DFT results

r²SCAN+rVV10 run on Pt2MoSeS4Te (P1) finished: calculated density = 7.054 g/cm^3, nearest-neighbor distance averaged over all atoms = 2.385 angstrom, lattice parameter along the a axis = 6.044 angstrom, cell parameter along the b axis = 6.181 angstrom, lattice parameter c = 6.250 angstrom, mean Se–neighbor distance (3 nearest neighbors) = 2.579 angstrom
DFT-r2SCAN run on Ti3CrCuTe8 (R3m) finished: calculated density = 6.048 g/cm^3, nearest-neighbor distance averaged over all atoms = 2.660 angstrom, lattice parameter along the a axis = 7.865 angstrom, lattice parameter c = 19.68 angstrom, mean Ti–neighbor distance (6 nearest neighbors) = 2.786 angstrom, mean Cr–neighbor distance (6 nearest neighbors) = 2.766 angstrom
DFT-r2SCAN run on In4Mo2Sc (I4/mmm) finished: calculated density = 8.226 g/cm^3, nearest-neighbor distance averaged over all atoms = 2.867 angstrom, lattice parameter along the a axis = 7.068 angstrom, lattice parameter c = 5.627 angstrom, mean In–neighbor distance (9 nearest neighbors) = 2.918 angstrom
DFT-r2SCAN run on Sc3Zn5MgAs6 (R3) finished: calculated density = 5.397 g/cm^3, nearest-neighbor distance averaged over all atoms = 2.556 angstrom, lattice parameter along the a axis = 7.168 angstrom, lattice parameter c = 19.41 angstrom, mean Mg–neighbor distance (4 nearest neighbors) = 2.558 angstrom, mean Zn–neighbor distance (4 nearest neighbors) = 2.514 angstrom
DFT-HSE06 run on Ca6SeTe5 (C2/m) finished: calculated density = 4.213 g/cm^3, nearest-neighbor distance averaged over all atoms = 3.099 angstrom, lattice parameter along the a axis = 7.734 angstrom, cell parameter along the b axis = 13.39 angstrom, lattice parameter c = 7.729 angstrom, β (conventional cell) = 109.5 °
r²SCAN+D3(BJ) run on TaZrHfTe2Se4 (Cm) finished: calculated density = 7.162 g/cm^3, nearest-neighbor distance averaged over all atoms = 2.670 angstrom, lattice parameter along the a axis = 14.48 angstrom, cell parameter along the b axis = 3.728 angstrom, lattice parameter c = 9.298 angstrom, β (conventional cell) = 109.3 °
DFT-r2SCAN run on IrPd3Yb2 (R-3m) finished: calculated density = 13.36 g/cm^3
DFT-r2SCAN run on TaTi2Si6 (C222) finished: calculated density = 5.819 g/cm^3, nearest-neighbor distance averaged over all atoms = 2.556 angstrom, lattice parameter along the a axis = 4.738 angstrom, cell parameter along the b axis = 8.175 angstrom, lattice parameter c = 6.560 angstrom, mean Si–neighbor distance (10 nearest neighbors) = 2.667 angstrom
DFT-r2SCAN run on Sb2OS2 (Cmc21) finished: calculated density = 4.883 g/cm^3, nearest-neighbor distance averaged over all atoms = 2.327 angstrom, lattice parameter along the a axis = 3.831 angstrom, cell parameter along the b axis = 16.20 angstrom, lattice parameter c = 7.093 angstrom, nearest-neighbor distance averaged over Sb atoms = 2.145 angstrom; vs experimental value: Sb2OS2 (kermesite, P-1): density 4.6 g/cm³ (specific gravity of natural mineral)
DFT-r2SCAN run on Y4BS3 (Cmmm) finished: calculated density = 4.580 g/cm^3, nearest-neighbor distance averaged over all atoms = 2.681 angstrom, lattice parameter along the a axis = 7.860 angstrom, cell parameter along the b axis = 11.02 angstrom, lattice parameter c = 3.874 angstrom, mean S–neighbor distance (6 nearest neighbors) = 2.808 angstrom
DFT-PBEsol run on Pb3Sc2Ge (Pm) finished: calculated density = 9.298 g/cm^3, nearest-neighbor distance averaged over all atoms = 3.014 angstrom, mean Ge–neighbor distance (8 nearest neighbors) = 3.057 angstrom, mean Pb–neighbor distance (8 nearest neighbors) = 3.113 angstrom
DFT-PBEsol run on Cu3CoMo4Nb4Ti4 (P-43m) finished: calculated density = 8.269 g/cm^3, nearest-neighbor distance averaged over all atoms = 2.676 angstrom, lattice parameter along the a axis = 6.217 angstrom, mean Co–neighbor distance (8 nearest neighbors) = 2.665 angstrom, mean Cu–neighbor distance (8 nearest neighbors) = 2.701 angstrom
DFT-HSE06 run on BiInRb2Br6 (R3) finished: calculated density = 3.909 g/cm^3, nearest-neighbor distance averaged over all atoms = 3.030 angstrom, lattice parameter along the a axis = 8.273 angstrom, lattice parameter c = 20.95 angstrom, nearest-neighbor distance averaged over Br atoms = 2.875 angstrom
DFT-r2SCAN run on Ni2Co2TaZr7 (Cmm2) finished: calculated density = 8.196 g/cm^3, nearest-neighbor distance averaged over all atoms = 2.668 angstrom, lattice parameter along the a axis = 5.295 angstrom, cell parameter along the b axis = 8.894 angstrom, lattice parameter c = 9.076 angstrom, mean Ta–neighbor distance (15 nearest neighbors) = 3.090 angstrom
r²SCAN+D3(BJ) run on MoWSnSeS5 (Cm) finished: calculated density = 5.836 g/cm^3, nearest-neighbor distance averaged over all atoms = 2.448 angstrom, lattice parameter along the a axis = 15.94 angstrom, cell parameter along the b axis = 3.316 angstrom, lattice parameter c = 7.264 angstrom, β (conventional cell) = 109.1 °
DFT-r2SCAN run on Pd10ScLaGe4 (C2/m) finished: calculated density = 9.332 g/cm^3, nearest-neighbor distance averaged over all atoms = 2.511 angstrom, lattice parameter along the a axis = 10.58 angstrom, cell parameter along the b axis = 7.209 angstrom, lattice parameter c = 7.705 angstrom, β (conventional cell) = 111.2 °
DFT-r2SCAN run on LaScCuNi3 (P3m1) finished: calculated density = 6.858 g/cm^3, nearest-neighbor distance averaged over all atoms = 2.539 angstrom, lattice parameter along the a axis = 4.065 angstrom, lattice parameter c = 7.168 angstrom, mean Cu–neighbor distance (7 nearest neighbors) = 2.623 angstrom, mean Ni–neighbor distance (7 nearest neighbors) = 2.598 angstrom
DFT-r2SCAN run on K3Cs3As2 (R-3m) finished: calculated density = 2.672 g/cm^3, nearest-neighbor distance averaged over all atoms = 3.458 angstrom, lattice parameter along the a axis = 7.181 angstrom, lattice parameter c = 27.80 angstrom, mean K–neighbor distance (2 nearest neighbors) = 3.246 angstrom
DFT-r2SCAN run on PdPt2CaSr3 (R3m) finished: calculated density = 6.953 g/cm^3, nearest-neighbor distance averaged over all atoms = 3.062 angstrom, lattice parameter along the a axis = 5.154 angstrom, lattice parameter c = 24.90 angstrom, mean Ca–neighbor distance (5 nearest neighbors) = 3.093 angstrom, mean Sr–neighbor distance (5 nearest neighbors) = 3.151 angstrom
DFT-PBEsol run on ZnCd3SSe3 (Amm2) finished: calculated density = 5.401 g/cm^3, nearest-neighbor distance averaged over all atoms = 2.512 angstrom, lattice parameter along the a axis = 4.156 angstrom, cell parameter along the b axis = 8.396 angstrom, lattice parameter c = 11.84 angstrom, mean Se–neighbor distance (4 nearest neighbors) = 2.588 angstrom
DFT-HSE06 run on MoKCsOF5 (Imm2) finished: calculated density = 3.372 g/cm^3, nearest-neighbor distance averaged over all atoms = 2.131 angstrom, lattice parameter along the a axis = 6.376 angstrom, cell parameter along the b axis = 6.322 angstrom, lattice parameter c = 9.258 angstrom, mean Cs–neighbor distance (12 nearest neighbors) = 3.232 angstrom
r²SCAN+rVV10 run on Tl2Ca2S2BrCl (Pm) finished: calculated density = 4.891 g/cm^3, nearest-neighbor distance averaged over all atoms = 2.859 angstrom, mean Cl–neighbor distance (3 nearest neighbors) = 2.801 angstrom, mean Br–neighbor distance (3 nearest neighbors) = 2.953 angstrom
DFT-r2SCAN run on AlZrHf4 (P-6) finished: calculated density = 10.83 g/cm^3, nearest-neighbor distance averaged over all atoms = 3.045 angstrom, lattice parameter along the a axis = 5.442 angstrom, lattice parameter c = 4.973 angstrom, mean Hf–neighbor distance (12 nearest neighbors) = 3.112 angstrom, mean Zr–neighbor distance (12 nearest neighbors) = 3.128 angstrom
DFT-r2SCAN run on Cu2SeTe (I-42d) finished: calculated density = 6.180 g/cm^3, nearest-neighbor distance averaged over all atoms = 2.401 angstrom, lattice parameter along the a axis = 5.649 angstrom, lattice parameter c = 11.24 angstrom, mean Cu–neighbor distance (4 nearest neighbors) = 2.445 angstrom
DFT-r2SCAN run on In8Au4TiZr3 (I4/mmm) finished: calculated density = 10.39 g/cm^3, nearest-neighbor distance averaged over all atoms = 3.009 angstrom, lattice parameter along the a axis = 8.775 angstrom, lattice parameter c = 8.419 angstrom, mean Ti–neighbor distance (12 nearest neighbors) = 3.032 angstrom, mean Zr–neighbor distance (12 nearest neighbors) = 3.071 angstrom
DFT-PBEsol run on Fe10PtMn (P1) (remark: doubtful) finished: calculated density = 10.64 g/cm^3, nearest-neighbor distance averaged over all atoms = 2.388 angstrom, lattice parameter along the a axis = 4.648 angstrom, cell parameter along the b axis = 4.998 angstrom, lattice parameter c = 6.294 angstrom, mean Mn–neighbor distance (12 nearest neighbors) = 2.468 angstrom
DFT-r2SCAN run on ZrHf4BN4 (I4/m) finished: calculated density = 12.00 g/cm^3, nearest-neighbor distance averaged over all atoms = 2.248 angstrom, lattice parameter along the a axis = 7.272 angstrom, lattice parameter c = 4.564 angstrom, mean Hf–neighbor distance (6 nearest neighbors) = 2.286 angstrom, mean Zr–neighbor distance (6 nearest neighbors) = 2.327 angstrom
DFT-r2SCAN run on Ga3Mn3PtPd2Ba3 (Cm) finished: calculated density = 6.624 g/cm^3, nearest-neighbor distance averaged over all atoms = 2.748 angstrom, lattice parameter along the a axis = 7.763 angstrom, cell parameter along the b axis = 13.45 angstrom, lattice parameter c = 6.293 angstrom, β (conventional cell) = 114.3 °
DFT-r2SCAN run on RhNi5Mo4Mg2 (I4/mmm) finished: calculated density = 8.567 g/cm^3, nearest-neighbor distance averaged over all atoms = 2.616 angstrom, lattice parameter along the a axis = 3.798 angstrom, lattice parameter c = 22.27 angstrom, mean Rh–neighbor distance (12 nearest neighbors) = 2.706 angstrom, mean Ni–neighbor distance (12 nearest neighbors) = 2.658 angstrom
DFT-r2SCAN run on Al3BP4 (Cm) finished: calculated density = 2.470 g/cm^3, nearest-neighbor distance averaged over all atoms = 2.179 angstrom, lattice parameter along the a axis = 12.32 angstrom, cell parameter along the b axis = 3.684 angstrom, lattice parameter c = 6.478 angstrom, β (conventional cell) = 99.39 °
DFT-r2SCAN run on Nb2TiGe (Cmcm) finished: calculated density = 7.624 g/cm^3, nearest-neighbor distance averaged over all atoms = 2.732 angstrom, lattice parameter along the a axis = 6.031 angstrom, cell parameter along the b axis = 9.426 angstrom, lattice parameter c = 4.694 angstrom, mean Ti–neighbor distance (11 nearest neighbors) = 2.888 angstrom
DFT-HSE06 run on Ag2Cs3Cl3IBr (I-4m2) finished: calculated density = 3.858 g/cm^3, nearest-neighbor distance averaged over all atoms = 3.016 angstrom, lattice parameter along the a axis = 5.366 angstrom, lattice parameter c = 27.73 angstrom, mean Br–neighbor distance (4 nearest neighbors) = 2.887 angstrom, mean I–neighbor distance (4 nearest neighbors) = 2.887 angstrom